Q: What does r2SCAN give for orthorhombic Pb2OBrF (Cmme)?
A: The nearest-neighbour bond length d(Pb–O) is 2.33 Å, the nearest-neighbour bond length d(Pb–F) is 2.54 Å and the nearest-neighbour bond length d(Pb–Br) is 3.29 Å.

Task: estimate the r2SCAN result for tetragonal LaRhCuSn2 (P4/nmm).
Answer: number of 3d electrons per copper atom in filled states 9.7, normalized first moment of the occupied Cu 3d projected density of states about EF -3.11 eV, number of 5s electrons per tin atom in filled states 1.4, normalized first moment of the occupied Sn 5s projected density of states about EF -7.71 eV, number of 5p electrons per tin atom in filled states 2.8 and normalized first moment of the occupied Sn 5p projected density of states about EF -2.81 eV